Calculated properties

| Compound | Case | Method | Remark | Result |
|---|---|---|---|---|
| clean RuAl(110) | O atom (bonded to C; O-C 1.15 Å; one of 2 alike) of intact adsorbed dicobalt hexacarbonyl tert-butylacetylene, adsorbed at a surface density of 1.00 × 10¹⁴ per cm² | r2SCAN on r2SCAN+rVV10 geometries | partly dissociated, with a bond stretched by over 18%; at best metastable, as a reacted form is lower | Bader atomic charge q(O) in the electronic ground state -1.15 e; spread of initial-state O 1s binding-energy shifts over like sites (maximum minus minimum) 0.42 eV |
| GaN | Fe atom occupying a Ga lattice site next to an In atom occupying a Ga lattice site (FeGa–InGa), charge +1, spin 2, about Cs symmetry, nucleus: Ga with 4 N at 1.93 to 1.96 Å, 3.22 Å from the atom with the most spin, mean of 2 alike | DFT-HSE06 | the isotropic part lacks core polarization | gallium-69 hyperfine parameter along the principal axis of weakest coupling 9.87 MHz; middle principal value of A(⁶⁹Ga) by magnitude 10.8 MHz; ⁶⁹Ga A-tensor eigenvalue of largest magnitude 14.6 MHz |